Simulation summary

| compound | space group | expt. | theory | result |
|---|---|---|---|---|
| HgCd3Te4 | P-43m | Cd0.75Hg0.25Te (alloy, F-43m): optical gap 1.03 eV (film, electrodeposited, annealed at 300 C, optical absorption) | HSE06 with spin-orbit coupling | calculated band gap 0.8 eV |
| GaKSb4 | Pnma | - | strained cells' levels (r²SCAN, without spin-orbit coupling) | holes' deformation potential 2.6 eV |
| GaScO3 | P6_3cm | - | an optimally tuned hybrid with spin-orbit coupling | calculated band gap 5.8 eV |
| Mn8Ba8O21 | Pm | - | r²SCAN+U | density 5.91 g/cm³; energy above competing phases -1 meV/atom |
| Ca5Al2As6 | Pbam | - | r²SCAN+rVV10 | calculated band gap 0.6 eV |
| InCo2Nd2 | Cmmm | - | r²SCAN, at 300 K with vibrations | volume at 300 K with vibrations by r2SCAN 23.05 Å³ per atom |
| NbTiB2 | Amm2 | - | DFT-r2SCAN | density 6.13 g/cm³; energy above competing phases -1 meV/atom; cohesive energy 6.75 eV/atom; states at Fermi level 0.40 per eV per atom |
| CdMgSe2 | Pna2_1 | - | DFT-HSE06 | calculated least direct gap 2.60 eV |